Within r²SCAN+SOC, Rh substituting for Ta in TaB2 (P-3m1) (1 in 18) is found to have a substitution energy E_sub of 1.5 eV. Neutral O at an interstitial site (O_{i}) in trigonal ordered Mg0.25Cd0.25Hg0.5Se (P3m1) (cell size N_atoms = 32) was studied in sX-LDA, where its calculated widest gap in the density of states around E_F equals 0.698 eV and its calculated E_gap (HOMO-LUMO) equals 0.698 eV.